trigonal SrRh2Se6 (P-31m)
functional: MACE-MPA-0 (machine-learned potential)
cell volume per atom: 24 Å3/atom

trigonal Co7Ni2Cu (P3m1), uniaxially strained by -3.6% along [0001]
functional: r2SCAN
cell volume per atom: 11 Å3/atom

trigonal VNb2TiN4 (P3m1)
functional: MACE-MPA-0 (machine-learned potential)
cell volume per atom: 10 Å3/atom

tetragonal AgCu8 (I4/mmm)
functional: GFN1-xTB (tight binding)
cell volume per atom: 15 Å3/atom

CsCdInCl6 (P312)
functional: r2SCAN
cell volume per atom: 34 Å3/atom

rhombohedral V3Cr4 (R-3), at a pressure of 5 GPa
functional: MACE-MPA-0 (machine-learned potential)
cell volume per atom: 12 Å3/atom

tetragonal BaSrAg2Te2F2 (P4mm)
functional: PET-MAD-S 1.6 (machine-learned potential)
cell volume per atom: 24 Å3/atom

HgGaCl4 (P-1)
functional: SevenNet-0+D3(BJ) (machine-learned potential)
cell volume per atom: 27 Å3/atom

Ca5MnSe6 (C2/m)
functional: MACE-MPA-0 (machine-learned potential)
cell volume per atom: 26 Å3/atom

orthorhombic Co6PtNi5 (Immm)
functional: PBEsol
cell volume per atom: 11 Å3/atom

Sr4AgCu3 (Pmm2), -1% uniaxial strain along [100]
functional: PBEsol
cell volume per atom: 28 Å3/atom

Au8Ag3 (C2/m), +3% biaxial strain in the (001) plane
functional: PET-MAD-S 1.6 (machine-learned potential)
cell volume per atom: 18 Å3/atom